First-principles data

| crystal | symmetry | functional | electron band mass [mₑ] |
|---|---|---|---|
| Ga₃O₃N | R-3m | r2SCAN | 0.25 |
| Mn₂Ag₃LiO₆ | C2/m | r2SCAN+U | 0.77 |
| alpha-Hg₂Te₂O₇ | - | r2SCAN | 1.50 |
| RbPmTe2 | R-3m | r2SCAN+rVV10 | 0.49 |
| ZnCaSrP₂ | Cmc2₁ | r2SCAN | 0.57 |
| MnZn₂Cl₆ | C2/c | r2SCAN+U+rVV10 | 0.51 |
| C₁₀H₈N₄O₆V | P2₁ | r2SCAN+rVV10 | 13.00 |
| C₇H₁₃ClOPdS | P-1 | r2SCAN+rVV10 | 6.20 |
| TmNa₃I₆ | C2 | r2SCAN+rVV10 | 1.30 |
| Ag₅LaF₈ | I-4m2 | r2SCAN | 0.56 |
| ZnNa₂SiO₄ | Pna2₁ | r2SCAN | 0.44 |
| Ca2SBr2 | R-3m | r2SCAN+rVV10 | 0.87 |
| IrZnSbO₆ | P4₂nm | r2SCAN | 3.00 |
| TlScMo2O8 | P-3m1 | r2SCAN | 1.50 |
| VMnLiO₄ | Cmcm | r2SCAN+U | 6.80 |
| Ca₂Ba₂Sb₂S | I4/mmm | r2SCAN+rVV10 | 0.28 |